First-principles data

Heusler Fe2MnSi, Zn_{Fe}, 1 of 16 replaced; GGA-PBEsol; mean density of states in a window of roughly ±0.4 eV centred on EF 0.799 states/eV per atom; spin polarisation in the vicinity of the Fermi level 78.97 %; total magnetic moment per cell 24 μB; highest spin moment of any atom 2.454 μB
Mo2Ta (space group No. 123), V_{Mo} (q = 0) (next to 10 Mo and 4 Ta), cell size N_atoms = 24; r2SCAN+rVV10; mean density of states in a window of roughly ±0.4 eV centred on EF 0.657 states/eV per atom
Li3Mg (space group No. 221); GGA-PBEsol; mean density of states in a window of roughly ±0.4 eV centred on EF 0.432 states/eV per atom
TaHfC2 (space group No. 156), Nb_{Hf} (site 1 of 3), 1 of 9 replaced; AM05; mean density of states in a window of roughly ±0.4 eV centred on EF 0.264 states/eV per atom
Sn4In4Au3Ag (space group No. 215); GGA-PBEsol (remark: doubtful); mean density of states in a window of roughly ±0.4 eV centred on EF 0.368 states/eV per atom
PtAu (space group P4/nmm); HSE; mean density of states in a window of roughly ±0.4 eV centred on EF 0.546 states/eV per atom
Bi3IrO7 (space group No. 63); r²SCAN; mean density of states in a window of roughly ±0.4 eV centred on EF 0.339 states/eV per atom
Al5In3N6P2 (space group No. 156); HSE; mean density of states in a window of roughly ±0.4 eV centred on EF 0.042 states/eV per atom
Pt4MoHfSi6 (space group No. 6), Ga_{Si} (next to 2 Hf, 2 Mo and 2 Pt), 1 of 12 replaced; HSE; mean density of states in a window of roughly ±0.4 eV centred on EF 0.230 states/eV per atom
AlTi2N (space group No. 194), Na_{Al}, 1 of 8 replaced; AM05; mean density of states in a window of roughly ±0.4 eV centred on EF 0.538 states/eV per atom
Hf4ZnGeC2 (space group P-6m2), Ta substituting for Hf (site 2 of 2), 1 in 16; HSE; mean density of states in a window of roughly ±0.4 eV centred on EF 0.284 states/eV per atom
Ti2MnFeRh2Al2 (space group P-4m2); GGA-PBEsol; mean density of states in a window of roughly ±0.4 eV centred on EF 0.674 states/eV per atom; spin polarisation in the vicinity of the Fermi level -49.34 %; highest spin moment of any atom 0.945 μB
Cu2SiSe3 (space group No. 44), Cl_{Se} (next to 3 Cu and 1 Si), 1 of 15 replaced; DFT-LDA; mean density of states in a window of roughly ±0.4 eV centred on EF 0.132 states/eV per atom
L12 Rh3Ta (space group No. 221), Ru_{Ta}, 1 of 8 replaced; optB88-vdW; mean density of states in a window of roughly ±0.4 eV centred on EF 0.746 states/eV per atom
Ca2RhAl3 (space group P63/mmc), neutral Al-on-Rh antisite, 36-atom cell; r2SCAN+D3(BJ)-ATM+SOC; mean density of states in a window of roughly ±0.4 eV centred on EF 0.429 states/eV per atom
HfSrP2 (space group No. 160), Ge_{P} (6-fold site), 1 of 14 replaced; HISS; mean density of states in a window of roughly ±0.4 eV centred on EF 0.167 states/eV per atom
delta′-NbN (space group P63/mmc), Si substituting for Nb, 1 in 18; r²SCAN; mean density of states in a window of roughly ±0.4 eV centred on EF 0.235 states/eV per atom
Al7Fe5La (space group No. 5), Pb_{Al} (next to 7 Al, 6 Fe and 1 La), 1 of 14 replaced; GGA-PBEsol; mean density of states in a window of roughly ±0.4 eV centred on EF 0.690 states/eV per atom; spin polarisation in the vicinity of the Fermi level -22.46 %; total magnetic moment per cell 16.56 μB; highest spin moment of any atom 2.144 μB
GaY4AsS2 (space group No. 10), O_{S} (site 2 of 2), 1 of 8 replaced; GGA-PBEsol; mean density of states in a window of roughly ±0.4 eV centred on EF 0.373 states/eV per atom
Cu4Nb4TaSi4 (space group No. 87), V_{Nb} (q = 0), cell size N_atoms = 26; mBEEF; mean density of states in a window of roughly ±0.4 eV centred on EF 0.396 states/eV per atom
AuBa (space group No. 62), Zn_{Au}, 1 of 16 replaced; r2SCAN+SOC; mean density of states in a window of roughly ±0.4 eV centred on EF 0.654 states/eV per atom
CuYSi (space group No. 129), V_{Cu} (q = 0), cell size N_atoms = 24; GGA-PBEsol; mean density of states in a window of roughly ±0.4 eV centred on EF 0.435 states/eV per atom
AlFeMn2 (space group No. 216), Mn_{Fe} (q = 0), cell size N_atoms = 32; r2SCAN+rVV10; mean density of states in a window of roughly ±0.4 eV centred on EF 0.824 states/eV per atom; spin polarisation in the vicinity of the Fermi level -49.42 %
NiO (space group Fm-3m); GGA-PBEsol (remark: not the ground state); mean density of states in a window of roughly ±0.4 eV centred on EF 0.900 states/eV per atom; highest spin moment of any atom 0.799 μB; vs experiment: ordered moment = 2 μB (rock salt, for Ni)
CuZn15 (space group P-6m2), neutral Zn vacancy (site 3 of 5), 48-atom cell; r²SCAN; mean density of states in a window of roughly ±0.4 eV centred on EF 0.179 states/eV per atom
ZnCu3Ni4 (space group No. 139), In_{Zn}, 1 of 4 replaced; HSE; mean density of states in a window of roughly ±0.4 eV centred on EF 0.349 states/eV per atom
SnTiS2Se2 (space group No. 8), P_{S} (site 3 of 3), 1 of 12 replaced; HSE; mean density of states in a window of roughly ±0.4 eV centred on EF 0.205 states/eV per atom
Nb3Ti3Hf2C4 (space group No. 156), V_{Ti} (q = 0) (site 1 of 3), cell size N_atoms = 48; HSE; mean density of states in a window of roughly ±0.4 eV centred on EF 0.453 states/eV per atom
NbTa2Hf3C6 (space group No. 164), Sc_{Hf} (site 2 of 2), 1 of 9 replaced; GGA-PBEsol; mean density of states in a window of roughly ±0.4 eV centred on EF 0.272 states/eV per atom
Pt2ScSi2 (space group No. 129), Ni_{Si} (4-fold site), 1 of 16 replaced; HISS (remark: doubtful: the cell isn't fully relaxed); mean density of states in a window of roughly ±0.4 eV centred on EF 0.318 states/eV per atom
GaCuZr (space group No. 44); MS-B86bl; mean density of states in a window of roughly ±0.4 eV centred on EF 0.618 states/eV per atom
Pt2IrRuLa8 (space group No. 10), Ga_{Pt}, 1 of 8 replaced; HSE; mean density of states in a window of roughly ±0.4 eV centred on EF 0.752 states/eV per atom